compound  space group  theory  CBM effective mass [m₀]
Ir2 Sb2 V1 Y1  Pmn2_1, No. 31  mBEEF  1.27